Calculated properties

Calculations on neutral Ge_{Tl} in Tl₂MnGeCl₆ (space group #148) (30-atom cell, from the pure elements) with vdW-DF2 (remark: not the ground state; doubtful: it includes the strain energy of another functional's geometry) yield a defect formation energy of 2.90 eV.
With PET-OMat-S (machine-learned potential), we obtain for neutral Ga_{As} (site 2 of 8) in In₃GaAl₄As₈ (space group #8) (32-atom cell, from the pure elements) a defect formation energy of 2.15 eV.
With SevenNet-0 (machine-learned potential), we obtain for neutral Va_{Cr} in HfMoCr₄ (space group #216) (24-atom cell, from the pure elements) a defect formation energy of 2.11 eV.
Calculations on neutral Bᵢ in Ti₃Ir (space group #225) (32-atom cell, Ir-rich) with r²SCAN+rVV10 yield a defect formation energy of 0.46 eV.
With PET-OMat-S+D3(BJ) (machine-learned potential), we obtain for neutral Va_{Li} in Li₂TeCl₆ (space group #162) (27-atom cell, from the pure elements) a defect formation energy of 4.00 eV.
With PET-OMat-S (machine-learned potential), we obtain for neutral Ga_{Co} in Co₃GaAl₃ (space group #166) (28-atom cell, from the pure elements) a defect formation energy of 2.16 eV.
With r2SCAN meta-GGA, we obtain for neutral Va_{S} in Zr₂S (space group #194) (24-atom cell, S-rich) a defect formation energy of 4.75 eV.
Calculations on neutral Fᵢ in SrRhF₆ (space group #166) (24-atom cell, from the pure elements) with SevenNet-l3i5 (machine-learned potential) yield a defect formation energy of 0.64 eV.